Computed values

Crystal  Space group  Theory  Lowest zone-center optical phonon frequency (negative if imaginary) [cm^-1]  Orientationally averaged electronic relative permittivity ε$_{r}$,∞  Zero-frequency electronic refractive index (directional average)  Birefringence (n$_{e}$ − n$_{o}$)
RePb$_{2}$LiO$_{6}$  Fm$\bar{3}$m  PBEsol  -151.6  7.416  2.723  0.000